1. (001)-oriented BaPdIn surface (#12), 11.4 Å thick: r2SCAN DOS within ~0.2 eV of E_F 0.582 states/eV per atom
2. Ca2RhPt3 (#166): WC DOS within ~0.4 eV of E_F 0.537 states/eV per atom
3. TiTaW (#156), hafnium replacing tantalum, substitution level 1/9: rev-vdW-DF2 DOS within ~0.4 eV of E_F 1.173 states/eV per atom
4. lithium fluoride (#139), neutral lithium vacancy, biaxially strained by -1.6% in the (001) plane, cell of 32 atoms: PBEsol total magnetic moment per cell 0.999 μ_B, maximum local spin moment 0.087 μ_B